Simulation summary

Crystal & Space group & Case & Method & Work of adhesion at the interface with Ru(0001) calculated with the r2SCAN functional [J/m²] & W$_{ad}$/W$_{coh}$ with Ru(0001) (r2SCAN) \\
\hline
CaCdHf2O6 & R-3 & partner: Ru(0001) & DFT (r2SCAN) & 0.77 & 0.14 \\